Calculated properties

compound, space group, functional, "energy of mixing ΔE_mix (reference states: In₃GaAl₂N₆ and In₃GaSc₂N₆, both in space group Cm) [meV per atom]"
AlScGaIn₃N₆, Cm, PBEsol, 13.46